DFT results

## amorphous In-Ga-Zn oxide (In:Ga:Zn = 1:3:2), O atom (neighbours Ga at 1.81 Å (which has 4 O), Ga at 1.82 Å (4 O)), defect-free, quenched sample 5, 1 eV broadening, energy scale calibrated to ZnO's measured peak
LAK with a full core hole on r²SCAN geometries results
remark: such values missed their lab check; a learned potential made the glass
photon energy at which the O K-edge absorption cross section first reaches 0.25 Mb: 531.62 eV
O K-edge XAS centroid (528–548 eV): 538.22 eV
energy of the 1st of 3 peaks in the oxygen K-edge X-ray absorption spectrum: 535.7 eV
E_peak (O K-edge XAS, 2nd of 3 peaks): 542.4 eV
E_peak (O K-edge absorption, peak 3 of 3): 545.3 eV

## amorphous multicomponent oxide with In, Ga and Zn cations in a mole ratio of 5:1:6, Zn atom (bonded to 5 O at 1.89 to 2.35 Å), melt-quench model no. 7, without defects
DFT-r2SCAN results
remark: such values missed their lab check; a learned potential made the glass
⁶⁷Zn NQCC (C_Q): -29.6 MHz
asymmetry parameter of the nuclear quadrupole interaction: 0.58